AgBiS2 (R-3m, No. 166) | r2SCAN+rVV10 | G-modulus: 21 GPa | Young's modulus of elasticity: 58 GPa
TlLu2CuS4 (P2/m) | r2SCAN+rVV10 | G-modulus: 35 GPa | Young's modulus of elasticity: 89 GPa
IrBe (Pm-3m, No. 221) | PBE | G-modulus: 134 GPa | Young's modulus of elasticity: 343 GPa
LuCoC2 (Amm2, No. 38) | r2SCAN | G-modulus: 108 GPa | Young's modulus of elasticity: 272 GPa